crystal, space group, system, theory, germanium-73 quadrupole coupling constant (QCC) [MHz], spin-up minus spin-down electron count in the atom's Voronoi cell [electrons]
rutile GeO2, P42/mnm, "Rh on Ge's site, charge 0, spin 1/2, about D2h symmetry, nucleus: Ge with 6 O at 1.86 to 1.91 Å, 3.45 Å from the atom with the most spin, mean of 4 alike", DD-PBE0 on HSE06 geometries, 17.6, -0.001